r²SCAN molecular dynamics gives the recoil ejection of TiCl from the surface of initially bare TiN(100), with N replaced by 3 Cl at 2.8 per nm² (outward-normal kick to the whole TiCl group incl. shared ligands, 1 Ti-N, 3 Ti-Cl and 1 Cl-Ti bonds to the surface, Ti 0.48 Å below the highest atom, 0.71 nm² cell, 0 K, one trajectory, 10.74 eV recoil) an Ek of TiCl normal to the surface (t = 10.28 fs) of 9.54 eV, an Ek of TiCl normal to the surface (t = 21.52 fs) of 8.46 eV, an Ek of TiCl normal to the surface (t = 32.94 fs) of 7.70 eV, an Ek of TiCl normal to the surface (t = 46.29 fs) of 6.63 eV, an Ek of TiCl normal to the surface (t = 59.53 fs) of 5.54 eV and an Ek of TiCl normal to the surface (t = 74.53 fs) of 4.40 eV.